DFT results

| Crystal | System | Functional | Remark | avg. effective CN of Dy | Mean Dy–ligand bond length [Å] | Average Bader charge on the dysprosium atoms [e] | Minimum Dy–Dy separation [Å] | Minimum distance between Dy and the oxygen vacancy [Å] | Bond-vector change averaged over bonds far from the dopants [Å] |
|---|---|---|---|---|---|---|---|---|---|
| a free-standing (001) film of 6 cation layers cut from monoclinic (P21/c) Hf0.5Zr0.5O2 | Hf and Zr in alternate planes, 2×1 cell, bare, doped with 2 Dy for Hf and 1 O vacancy per 53 Å² cell, dopants in the second cation layer at the face with the lower vacuum level before doping | r2SCAN+rVV10 | not checked against measurements | 5.85 | 2.232 | 2.09 | 3.57 | 2.00 | 0.06 |
| slab model of the monoclinic ZrO₂ (1̄11) surface (P21/c, free-standing, 6 cation layers) | clean film with 2 Dy on the Zr sublattice and 1 O vacancy per cell (A = 44 Å²), Dy in the center layers | r2SCAN+rVV10 | not checked against measurements | 6.45 | 2.271 | 2.11 | 3.57 | 1.99 | 0.07 |